First-principles data

Within r2SCAN, tantalum-doped WS2 with a dopant concentration of 10^20.3 cm⁻³, grown at 1100 °C and anion share 0.87 (remark: an upper limit) is found to have a log10 of the compensating charge per cm³ of 12.